First-principles data

DD-PBE0 on HSE06 geometries gives substitutional Mg (MgSi) in c-elemental silicon (charge 0, spin 1, about C3v symmetry, nucleus: Si with 3 Si at 2.33 Å and 1 Mg at 2.49 Å, 4.18 Å from the atom with the most spin) a ∫(ρ↑ − ρ↓) dV over the atom's Voronoi cell of 0.011 electrons.